LDA run on RbAgCl2 (P4/nmm) finished: formation enthalpy = -1.32 eV/atom
PBEsol run on Y3Sc2Ga2N7 (I4/mmm) finished: formation enthalpy = -1.28 eV/atom